bixbyite In2O3 in #206, pair made of the O self-interstitial and a H interstitial defect, total magnetization (μB): 1 for q = +2, 0 for q = +1, metastable minimum for q = +2 by DD-r²SCAN + one-dimensional multiphonon theory with HSE06 coupling (remark: the pair isn't bound at some charges; the host also self-traps holes; from an extrapolated curve; the repulsion is overstated; such values missed their lab check badly, and real capture can be far faster) -> direct non-radiative multiphonon capture cross-section for holes at 300 K, defect initially in charge state +1 6.4e-22 cm²
(2×1)-reconstructed Si(100) surface with each dimer atom capped by a single Cl, etch step (*Si)2(*SiCl)SiCl + CF3(g) → (*Si)2SiCl(CF3) + *SiCl• (CF3• breaking the Si-Si dimer bond), simulation cell of 1.18 nm² by transition-state theory on r²SCAN+rVV10 (remark: this method missed its lab check on barriers; a lower path may exist; semilocal DFT tends to lower or remove radicals' barriers) -> log10 of the reaction rate per free site in s⁻¹ from the gas phase at 1 Torr and 25 °C -9.3, log10 of the reaction rate per free site in s⁻¹ from the gas phase at 1 Torr and 250 °C -4.7, log10 of the reaction rate per free site in s⁻¹ from the gas phase at 1 Torr and 600 °C -2.0, log₁₀[k(25 °C)/s⁻¹] for reaction from the adsorbed complex -1.7, log₁₀[k(250 °C)/s⁻¹] for reaction from the adsorbed complex 3.7
gas-phase oxidative addition IrCp + NH3 → IrH(NH2)Cp by r²SCAN-D4//ωB97X-D3(BJ) (remark: the same calculation in ωB97M-V missed its lab check on activation energies; strong spin-orbit coupling is left out) -> enthalpy of the singlet transition state relative to the separated reactants at 298 K -91.0 kJ/mol
SiO2 over Si3N4, N atom (bonded to 2 Si at 1.62 to 1.65 Å with an angle of 135°; 3.4 Å from the defect's centre; 2.6 Å into the amorphous Si3N4 from the interface) at a Si dangling bond (backed by two N and one O) with As in place of the Si (charge -1; spin moment 1 μB; 0.1 Å into the amorphous Si3N4 from the interface) in a stack by HSE06 ΔSCF (remark: atoms' shifts narrowly missed their lab check; one small model of the interface; the mean of any spin-split line) -> N 1s XPS peak shift toward higher binding energy from the average position inside the amorphous Si3N4 before the defect is introduced -2.35 eV
fluorinated monoclinic HfO2(001) surface with 7.6 bridging F atoms per nm², surface Hf atom (bonded to 4 O and 2 F, and to O of the adsorbate; 1.0 Å below the adsorbate-free surface's top heavy atom) beside reacted hexafluoroacetylacetone (enol) (split into C5HF6O2 (on Hf) and H (on O)), coverage = 0.95/nm2 by r²SCAN ΔSCF on r²SCAN+rVV10 geometries (remark: its lab check passed, but had no case like this; one of several forms of this termination; the surface is metastable, as it has a lower form; other products may be lower; less sure for a transition metal in a compound) -> hafnium 4f7/2 core-electron binding energy shift (ΔCEBE) from the same level in the substrate 0.10 eV, Hf 4f7/2 CLS in the initial-state approximation, relative to the substrate peak -0.12 eV, screening component of the substrate-referenced hafnium 4f7/2 binding-energy shift 0.22 eV
α-Al2O3, pair made of a substitutional Si impurity at the Al site and a substitutional Mg impurity at the Al site, charge +1, spin 1/2, about C1 symmetry, nucleus: Mg with 6 O at 1.93 to 2.33 Å, part of the defect, 2.33 Å from the atom with the most spin by r²SCAN on HSE06 geometries -> magnesium-25 quadrupole coupling constant eQV_zz/h 9.24 MHz, site spin magnetisation (Voronoi-cell integration) 0.003 electrons
amorphous InGaZnO4 of low density (5.24 g/cm³), O atom (bonded to 2 Ga and 1 Zn; 3.08 Å from the defect) at interstitial H (charge +1; as a hydroxyl; nearest metals Zn at 2.5 Å, Zn at 2.6 Å, Ga at 3.3 Å, Zn at 3.4 Å and In at 3.4 Å) by r2SCAN meta-GGA (remark: not checked against measurements; a learned potential made the glass; includes a lasting rearrangement of the glass; without the cell's charged background, about 0.2 eV higher per unit of positive charge; with the core hole its sign may differ) -> initial-state ΔBE(O 1s) vs. the O mean in the defect-free film 0.26 eV, O 1s binding energy shift without final-state effects, relative to the same atom in the absence of the defect -0.07 eV
hexagonal GaN, pair made of a substitutional Zn impurity at the Ga site and a substitutional As impurity at the N site, charge 0, spin 1/2, about Cs symmetry, nucleus: Ga with 3 N at 1.92 to 1.93 Å and 1 As at 2.29 Å, 2.29 Å from the atom with the most spin by HSE06 hybrid DFT (remark: the isotropic part lacks core polarization) -> ⁶⁹Ga principal hyperfine coupling constant (smallest in magnitude) -35.5 MHz, intermediate-magnitude principal value of the ⁶⁹Ga hyperfine tensor -45.8 MHz, ⁶⁹Ga principal hyperfine coupling constant (largest in magnitude) -46.0 MHz
the reaction AlH(CH3)2* → Al(CH3)2* + H* on Al-terminated θ-CuAl2(001) precovered with 9.6 Cl per nm², 1.46 nm² cell by optB88-vdW//rev-vdW-DF2 (remark: the same calculation in rev-vdW-DF2 missed its lab check on clean surfaces' barriers; the layer has a lower arrangement that the search missed; the surface itself rearranges; the layer rearranges into a higher form than its reference, and a lower one may exist; may include a further rebuilding of the surface; it binds differently on the clean surface) -> transition-state destabilisation relative to the clean surface, both energies referenced to the gas (positive = less stable) -0.08 eV
amorphous In-Zn mixed oxide with a molar In-to-Zn ratio of 5:1, O atom (neighbours In at 2.10 Å (which has 5 O), In at 2.11 Å (6 O), In at 2.14 Å (5 O), In at 2.34 Å (6 O); 2.11 Å from the defect) at an O vacancy (charge +2; the missing O was bonded to 4 In; nearest metals In at 2.1 Å, In at 2.4 Å, In at 2.6 Å, In at 3.1 Å and In at 3.1 Å), smeared by 1 eV, energy axis anchored to the peak position measured for ZnO by LAK with a full core hole on r²SCAN geometries (remark: such values missed their lab check; a learned potential made the glass) -> E_onset (O K-edge, σ = 0.25 Mb) 531.72 eV, normalized first moment of the O K-edge XAS spectrum over 528–548 eV 538.45 eV, O K-edge XANES peak energy (peak 1 of 3) 533.5 eV, energy position of oxygen K-edge XANES peak 2 of 3 539.5 eV, O K-edge XANES peak position (peak 3 of 3) 542.9 eV
amorphous multicomponent oxide with In, Ga and Zn cations in a mole ratio of 3:2:1, O atom (bonded to 2 In, 1 Ga and 1 Zn; to 2 In and 1 Ga without the defect; 3.22 Å from the defect) at an O vacancy holding one H (charge +1; as H on metal; the missing O was bonded to 1 In, 1 Ga and 2 Zn; nearest metals Ga at 1.9 Å, Zn at 2.3 Å, In at 2.5 Å, Zn at 2.6 Å and Ga at 3.2 Å) by LAK on r²SCAN geometries (remark: such values missed their lab check; a learned potential made the glass; includes a lasting rearrangement of the glass) -> ¹⁷O NMR quadrupolar coupling parameter C_Q -1.73 MHz
zincblende BAs, substitutional Sn impurity at the B site, most stable geometry for each charge state by r2SCAN meta-GGA (remark: not checked against measurements) -> triply degenerate eigenvalue of the elastic dipole tensor (q = 0, > 0 for dilatation of the crystal) 21.2 eV